Computed values

anti-CdI2-type Ta$_{2}$C(10$\bar{1}$0) surface, 8.0 Å film by r2SCAN meta-GGA => D(E) averaged from about 0.2 eV below to about 0.2 eV above E$_{F}$ 0.715 states/eV per atom
hexagonal HfTe$_{2}$ in No. 186, sheet, 3 layers by DFT-LDA => D(E) averaged from about 0.2 eV below to about 0.2 eV above E$_{F}$ 0.300 states/eV per atom
trigonal TiMo$_{3}$C$_{2}$N$_{2}$ in No. 164 by DFT-LDA => D(E) averaged from about 0.2 eV below to about 0.2 eV above E$_{F}$ 0.298 states/eV per atom
NiB in Cmcm, (001) surface, 7.4 Å film by DFT (PBE) => D(E) averaged from about 0.2 eV below to about 0.2 eV above E$_{F}$ 0.333 states/eV per atom
TiN(001) surface, 14.9 Å film by LDA (VWN) => D(E) averaged from about 0.2 eV below to about 0.2 eV above E$_{F}$ 0.472 states/eV per atom
Cu(111) surface, 8.3 Å film by DFT-LDA => D(E) averaged from about 0.2 eV below to about 0.2 eV above E$_{F}$ 0.331 states/eV per atom
tetragonal BaCoFeAs$_{2}$(100) surface in No. 119, 5.8 Å film by DFT (PBEsol) (remark: doubtful) => D(E) averaged from about 0.2 eV below to about 0.2 eV above E$_{F}$ 1.115 states/eV per atom
hexagonal VReB$_{4}$(11$\bar{2}$0) surface in No. 187, 5.7 Å film by DFT (PBEsol) => D(E) averaged from about 0.2 eV below to about 0.2 eV above E$_{F}$ 0.560 states/eV per atom
CoPd in Pmmm, (110) surface, 4.2 Å film by DFT (PBEsol) => D(E) averaged from about 0.2 eV below to about 0.2 eV above E$_{F}$ 0.986 states/eV per atom, spin polarization around the Fermi energy -56.24 %, maximum local spin moment 1.946 μB
PdSe2 in Pa-3, (010) surface, 6.3 Å film by DFT (PBE) => D(E) averaged from about 0.2 eV below to about 0.2 eV above E$_{F}$ 0.245 states/eV per atom
MgO, (001) film, about 10 Å thick, with Ni for the outermost Mg by optB86b-vdW => D(E) averaged from about 0.2 eV below to about 0.2 eV above E$_{F}$ 0.278 states/eV per atom, spin polarization around the Fermi energy -57.62 %, maximum local spin moment 1.343 μB
Nb by DFT (PBE) => D(E) averaged from about 0.2 eV below to about 0.2 eV above E$_{F}$ 1.487 states/eV per atom, mean Fermi velocity ⟨v$_{F}$⟩ 5.707 10⁵ m/s
tetragonal MnNiAgGa(110) surface in No. 99, 8.1 Å film by DFT (PBE) => D(E) averaged from about 0.2 eV below to about 0.2 eV above E$_{F}$ 0.673 states/eV per atom, spin polarization around the Fermi energy -29.54 %, maximum local spin moment 3.824 μB
orthorhombic VTaNbC$_{3}$(010) surface in No. 44, 8.8 Å film by DFT (PBE) => D(E) averaged from about 0.2 eV below to about 0.2 eV above E$_{F}$ 0.461 states/eV per atom
Au(110) surface, 13.3 Å film by PBE+D3(BJ) => D(E) averaged from about 0.2 eV below to about 0.2 eV above E$_{F}$ 0.278 states/eV per atom
cubic AgCuNiSn(110) surface in No. 216, 8.7 Å film by DFT (PBEsol) (remark: doubtful) => D(E) averaged from about 0.2 eV below to about 0.2 eV above E$_{F}$ 0.481 states/eV per atom